Simulation summary

## InGaZnO$_4$ (P2/m), nearest-neighbor O$_\text{i}$–Mg$_\text{Zn}$ pair, Ga and Zn ordered in rows, charge +2, C1 symmetry, atom: the defect's O, with 2 O, 1 In and 1 Mg as neighbours
DFT (r2SCAN) results
maximum eigenvalue of the atom's 3×3 on-site Hessian block (all other atoms frozen): 28.5 eV/Å²
intermediate principal value of the onsite force-constant tensor Φ$_{ii}$ (all other atoms clamped): 16.6 eV/Å²
minimum principal value of the onsite force-constant tensor Φ$_{ii}$ (all other atoms clamped): 5.87 eV/Å²

## second transition state in the aqueous cleavage of the B-O bond of B(OH)2-OPO(OH)2 (a cluster model of borophosphosilicate glass) by OH⁻, 3 further explicit waters, etchant at 1 mol/L, associative path; at this point: H transfer
B3LYP-D4/C-PCM results
internuclear distance of the scissile B–O bond to the leaving group: 1.518 Å
imaginary frequency (absolute value): 856 1/cm

## a-SiO$_2$ (4.1 OH/nm²), reaction CCTBA → Co2(CO)5(C6H10)* + CO (CCTBA = dicobalt hexacarbonyl tert-butylacetylene), 1.45 nm² cell, gas at 10 Pa
transition-state theory on optB88-vdW//r2SCAN+rVV10 results
remark: r2SCAN+rVV10 missed its lab check on sticking probabilities; a lower path may exist; one patch of a glass that a learned potential made; the saddle may be that of another motion; the slab has a lower form
log₁₀ of the net reaction rate per surface site (s⁻¹) at 150 °C, side reactions ignored: -5.5
log₁₀ of the net reaction rate per surface site (s⁻¹) at 250 °C, side reactions ignored: -4.5
log₁₀ of the net reaction rate per surface site (s⁻¹) at 350 °C, side reactions ignored: -3.8
log₁₀ of the net reaction rate per surface site (s⁻¹) at 450 °C, side reactions ignored: -3.3

## N adlayer on the Si-terminated CoSi$_2$(111) surface, 1.12 nm² cell
rev-vdW-DF2 results
remark: not checked against measurements; the surface itself rearranges; lies above a mixture of thinner and denser layers in rev-vdW-DF2; may be far too high, as forms that rebuild the surface were set aside
average formation energy per adsorbate with respect to N$_2$ gas, 8.1 adsorbates/nm²: -0.01 eV
average formation energy per adsorbate with respect to N$_2$ gas, 9.9 adsorbates/nm²: -0.26 eV

## amorphous In-Ga-Zn oxide (In:Ga:Zn = 1:2:1), Ga atom (with a share of the trapped electrons; neighbours O at 1.84, 1.86 and 1.91 Å; nearest metal Zn at 2.57 Å; 1.65 Å from the defect) at an O vacancy (charge 0; the missing O was bonded to 2 Ga and 1 Zn; nearest metals Zn at 1.6 Å, Ga at 1.6 Å, Ga at 1.6 Å, Ga at 3.1 Å and Ga at 3.3 Å)
LAK on r2SCAN geometries results
remark: such values missed their lab check; a learned potential made the glass
C_Q (e²qQ/h) of ⁷¹Ga: 17.3 MHz
EFG tensor asymmetry: 0.59

## step c-[CH$_2$CH$_2$CHCHCH](ad) → CpH(ad) + H(ad) on the (111) facet of Ni
rev-vdW-DF2 results
remark: this method missed its lab check
activation energy from the adsorbed reactant: 0.33 eV

## 3C-SiC, Ag$_\text{i}$, in the lowest form on its migration path
hybrid DFT (HSE06) results
remark: a rival form or path lies close; not checked against measurements
principal value of the isotropic elastic dipole tensor, P, for q = +1 and E$_F$ = E$_{VBM}$ (positive = expansive): 28.1 eV

## a-HfO$_2$ (6.7 OH/nm²), reaction O-H* + SiMe2(NMe2)2 → O-SiMe2(NMe2)* + HNMe2 (SiMe2(NMe2)2 = bis(dimethylamino)dimethylsilane), 1.19 nm² cell, gas at 10 Pa
transition-state theory on optB88-vdW//r2SCAN+rVV10 results
remark: r2SCAN+rVV10 missed its lab check on sticking probabilities; one patch of a glass that a learned potential made
Arrhenius activation energy at 250 °C, relative to the adsorbed state: 0.63 eV
base-10 logarithm of the unimolecular rate constant from the adsorbed state in s⁻¹ at 250 °C: 4.9
log10 of the rate constant of the reverse reaction in s⁻¹ at 250 °C: 2.1
log10 of the probability of reaction per gas-surface collision at 250 °C: -4.1

## Sr$_5$Al$_9$ (R$\bar{3}$m), r2SCAN structure
r2SCAN with spin–orbit coupling results
average Fermi velocity: 5.22 ×10⁵ m/s

## CsRu$_2$As$_2$ (I4/mmm), r2SCAN structure
LAK results
resistivity–mean free path product for transport along a, constant-λ approximation: 16.5 ×10⁻¹⁶ Ω m²
c-axis ρ₀λ figure of merit in the constant-mean-free-path approximation: 77.5 ×10⁻¹⁶ Ω m²
resistivity × mean free path (constant MFP, based on direction-averaged conductivity): 22.4 ×10⁻¹⁶ Ω m²

## Ca-Ge codoped zincblende GaN with 8.33% and 8.33% of the cations replaced, respectively, stress-free, one quasi-random Ga40Ca4Ge4N48 cell
DFT (r2SCAN) results
remark: not checked against measurements
a: 4.553 Å

## Mo/N-terminated β-Mo$_2$N(001) with adsorbed Mo(NH)(CO)
rev-vdW-DF2 results
adsorbate net charge from Bader charge analysis: -1.04 e
Δφ on adsorption at 1.08 nm² per adsorbate: -0.17 eV
highest harmonic vibrational frequency of the adsorbate: 3378 1/cm